Calculated properties

hydroxylated wurtzite ZnO(0001), with 5.6 bridging OH per nm², C atom (bonded to 3 F and C; one of 2 alike) of intact adsorbed hexafluoroacetylacetone (enol), coverage 0.92 per nm² / r²SCAN+rVV10 (remark: the slab has an unscreened polarization field; a bond of the surface opens) / shortest C–F bond length: 1.34 Å / length of the longest carbon–fluorine bond: 1.35 Å / r(C-C): 1.55 Å / vertical offset Δz from the highest non-H atom of the pre-adsorption surface: 2.3 Å